| compound | system | functional | remark | d(C–Hf) of the new bond in the product [Å] |
|---|---|---|---|---|
| chlorinated (-111) facet of m-HfO2 carrying 9.2 Cl per square nanometre | ligand transfer Cl* + Al(CH3)3 → CH3* + AlCl(CH3)2, which hands CH3 to a top Hf atom (originally bonded to 4 O and 3 Cl), A = 1.31 nm² per surface cell | r²SCAN+rVV10 | a far lower form of the product probably exists; includes the strain of a crowded layer | 2.39 |
| amorphous-phase HfF4 | ligand transfer F* + Al(C2H5)3 → C2H5* + AlF(C2H5)2, which hands C2H5 to a top Hf atom (originally bonded to 6 F), A = 1.39 nm² per surface cell | r²SCAN+rVV10 | one site of one small amorphous model | 2.17 |